[PBEsol] diffusion of the Ni self-interstitial along the coincidence interface of Si-terminated NiSi2(111) with O-terminated α-quartz SiO2(0001), surface cell ratio 7:4, misorientation 19.1°, ε1 = 2.4% and ε2 = 2.4% in SiO2 (remark: the same calculation in r2SCAN missed its lab check; an idealized interface): energy change on moving the defect from bulk NiSi2 to the boundary (negative if energetically favourable) = -1.39 eV